Q: What does DFT-r2SCAN give for CaLa2AgAu5 (Amm2)?
A: The electronic DOS in a window of about ±0.4 eV centered on the Fermi energy is 0.591 states/eV per atom and the excess enthalpy over a mechanical mixture of P6/mmm CaLa2Ag6 and P6/mmm CaLa2Au6 is -15.37 meV/atom.